Simulation summary

Formula; Space group; Case; Theory; Remark; Electron affinity [eV]
HfZrO4(010) surface; P2_1/m; 3.6 Å thick layer; PBE; -; 2.52
cubic Li2S(110) surface; -; 10.1 Å thick layer; WC; -; 1.96
orthorhombic CaZrO3(100) surface; Pnma; 8.7 Å thick layer; PBE; -; 2.30
GeSb2SeTe3; R3m; two-dimensional crystal, layer count 1; LDA; doubtful; 3.75